{"compound": "pristine p(2×2)-reconstructed Ge(100) with buckled dimers", "system": "surface Ge atom (bonded to 3 Ge, and to W of the adsorbate; 0.4 Å below the adsorbate-free surface's top heavy atom; one of 2 alike) beside the adsorbed product of the step WF5* → WF4* + F* (earlier: WF6 dissociates at its bond to F), coverage = 0.78/nm2", "method": "r2SCAN on r2SCAN+rVV10 geometries", "remark": "the product may have lower forms; less sure, as electrons probably drifted into a level that the hole pulls down", "atoms-in-molecules (AIM) charge on Ge with the core vacancy present and its charge counted [e]": -0.34}